| Formula | System | Method | Remark | Result |
|---|---|---|---|---|
| Si(111) with one H on each top Si atom | etch step (*Si)3SiF + H2O2(g) → (*Si)2SiF(OH) + *Si(OH) (H2O2 breaking the Si-Si back bond), cell area 1.15 nm² | HSE06-D3(BJ)//r²SCAN+rVV10 | not checked against measurements | energy of reaction, separated reactants to product -3.57 eV |
| CH3C(N)NCHO + O → CH3C(N)NCO + OH reaction with all species adsorbed on Cu(111) | - | optB88-vdW//rev-vdW-DF2 | not checked against measurements | reaction energy at infinite separation of the adsorbed species -0.03 eV |
| loss of hydrogen from SiH2N(C(CH3)(NCH3))(CH3)* to form SiHN(C(CH3)(NCH3))(CH3)* and H* on the Si-terminated (111) facet of NiSi2 | - | RPBE//rev-vdW-DF2 | not checked against measurements | reaction energy at infinite separation of the adsorbed species -0.03 eV |
| CH3N(ads) → CH3(ads) + N(ads) on the Rh(111) surface | - | rev-vdW-DF2 | not checked against measurements | reaction energy at infinite separation of the adsorbed species 0.35 eV |
| clean Ir(111) surface | reaction SiMe3(NMe2) → C5H14NSi* + H* (by C-H scission; SiMe3(NMe2) = (dimethylamino)trimethylsilane), supercell area of 1.02 nm² | optB88-vdW//r²SCAN+rVV10 | not checked against measurements | reaction energy before product desorption, relative to the separated reactants, with the surface annealed -1.49 eV |
| CHNHC(ads) → CHNC(ads) + H(ads) on the Ru(10-11) surface | - | r²SCAN+rVV10//rev-vdW-DF2 | not checked against measurements | reaction energy at infinite separation of the adsorbed species -0.17 eV |
| the reaction N(CH3)2* → CH3NCH2* + H* on Sc/Si-terminated ScSi(010) (axes c < a < b) | - | optB88-vdW//rev-vdW-DF2 | not checked against measurements; the program warned about an electronic state | reaction energy at infinite separation of the adsorbed species 0.25 eV |
| C2H2(ads) → CHC(ads) + H(ads) on the Pt(111) surface | - | RPBE//rev-vdW-DF2 | not checked against measurements | reaction energy at infinite separation of the adsorbed species 0.79 eV |
| surface reaction HI_ads + O_ads → OH_ads + I_ads on W(110) | - | RPBE//rev-vdW-DF2 | not checked against measurements | reaction energy at infinite separation of the adsorbed species -1.05 eV |
| CH3Cl(ads) → CH3(ads) + Cl(ads) on NiSi(111) with mixed Ni/Si termination | - | rev-vdW-DF2 | not checked against measurements | reaction energy at infinite separation of the adsorbed species -2.48 eV |
| hydroxylated monoclinic ZrO2(-111) with 4.5 bridging OH nm⁻² | reaction [C4H10O3P]H* + HfCl4 → [C4H10O3P]HfCl3* + HCl at a full inhibitor layer of butylphosphonic acid (bound by BuPO3H2 + OH* → PC4H10O3* + H2O; 4.5 per nm²), less one molecule per cell,, supercell area of 1.33 nm² | rev-vdW-DF2//r²SCAN+rVV10 | not checked against measurements; a chelated product may be lower; the reference layer relaxed to a lower form | reaction energy from the separated reactants to the separated products -0.71 eV |
| hydrogen-passivated silicon (110) surface outside the reaction site | reaction CH3* + H* → CH4(g) (recombinative desorption) at two bonded surface atoms (Ge-CH3 and Ge-H), surface supercell of 1.25 nm² | rev-vdW-DF2//r²SCAN+rVV10 | not checked against measurements | ΔE to the non-interacting products (reaction energy) 0.78 eV; reaction energy, final state = products on the surface before desorption 0.63 eV; ΔE_des of the gaseous product 0.15 eV |